Calculated properties

formula, case, method, remark, E/atom above the bulk metal [eV], "per-atom atomization energy of the supported cluster, to free atoms and the bare surface [eV]"
"2-atom Rh cluster on hydroxylated monoclinic HfO2(-111), with 2.3 terminal OH and 2.3 bridging OH per nm²", "best structure from the search, no reaction with the substrate", DFT (PBEsol), the same calculation in r2SCAN+rVV10 missed its lab check; rests on an intact structure that is metastable against reacting with the surface, 2.98, 3.69